First-principles data

Task: estimate the r2SCAN, with a whole hole result for NaCu(SO4)F (C2/c).
Answer: full-core-hole (FCH) O 1s photoabsorption cross section at the lowest-energy peak 1.701 Mb, O K-edge first-peak energy with a full core hole 536.06 eV, first inflection point of the O K-edge with a full core hole 534.1 eV and position of the oxygen K-edge absorption maximum in the full core-hole (FCH) approximation 536.1 eV